| formula | space group | method | interband ε2 averaged over 800–2500 nm |
|---|---|---|---|
| CNi2SiY2 | Immm, no. 71 | r2SCAN meta-GGA | 19 |
| IrPTi | P21/m, no. 11 | r2SCAN meta-GGA | 28 |